Simulation summary

- IrF₆(g) + 3 CH₃CH₂OH(g) → Ir(s) + 3 CH₃CHO(g) + 6 HF(g): CCSD(T) with measured sublimation enthalpies enthalpy change of the reaction at 298 K -5.68 eV
- gas-phase dissociative ionization e⁻ + SiEt2Cl → SiEt2 + Cl⁺ + 2 e⁻: PBE0-D3(BJ)//ωB97X-D3(BJ) (remark: not checked against measurements) 0 K thermochemical threshold energy 16.96 eV
- single gas-phase pair of neutral Y and Hg atoms, spin treatment: unrestricted, state: lowest found: scalar-relativistic r2SCAN (remark: spin-contaminated, so the true ground state's may differ) net number of unpaired electrons at 2.6 Å 1, net number of unpaired electrons at 2.8 Å 1, net number of unpaired electrons at 3 Å 1
- amorphous oxide with a metal composition of In:Ga:Zn = 2:1:2, In atom (with a share of the trapped electrons; neighbours O at 2.11, 2.18, 2.34 and 2.39 Å; nearest metal Ga at 2.70 Å; 2.01 Å from the defect) at an O vacancy (charge 0; the missing O was bonded to 3 In and 1 Ga; nearest metals Ga at 1.8 Å, In at 2.0 Å, In at 2.4 Å, In at 2.5 Å and Ga at 3.5 Å): r2SCAN (remark: such values missed their lab check, which had only other elements; a learned potential made the glass) ¹¹⁵In quadrupole coupling C_Q (eQV_zz/h) -304 MHz, electric-field-gradient (EFG) asymmetry η 0.23
- W (Im-3m), free-standing 0.45 nm thick (110) film, 2 atomic layers, 300 K, current along [1-1-1]: PBEsol on rescaled r2SCAN geometries (remark: not checked against measurements) ballistic conductance per unit width 9.03 G₀/nm, ballistic conductance per unit area 1.57 ×10¹⁵ S/m², ballistic conductance per unit area normalised by its bulk value 1.64, fraction of bulk conductivity at the same constant scattering time 1.24
- solid-state Hf(NO₃)₄, molecular crystal, space group P21/c, Z = 4 in the primitive cell, hypothetical structure based on the Ti analogue: rev-vdW-DF2 mass per unit volume 3.119 g cm⁻³, lattice parameter along the unique axis 13.606 Å, lowest optic mode frequency at the Brillouin-zone centre 18 cm-1
- (001)-(2×1) surface of Si with a Ge surface layer one atom thick, clean away from the reaction site, reaction BH* → B* + H* (decomposition of an adsorbed fragment; the group's H moves to a surface Ge atom that is two bonds from its site) bridging the two atoms of one dimer (Ge and Ge), surface cell area 2.36 nm²: HSE06-D3(BJ)//r2SCAN+rVV10 (remark: r2SCAN+rVV10 missed its lab check on barriers; other bonds change too) barrier for the reverse reaction 1.66 eV
- Pca2_1 Hf₀.₅Zr₀.₅O₂(111) ferroelectric capacitor with Ir(111) electrodes under short-circuit boundary conditions, 8 cation layers, ordered cation arrangement, fcc iridium pseudomorphic to the film, single ferroelectric domain, abrupt junctions, P relative to centrosymmetric cubic fluorite: PBEsol on r2SCAN+rVV10 geometries (remark: not checked against measurements) out-of-plane electric field in the film (negative when opposite to the polarization) 0.6 MV/cm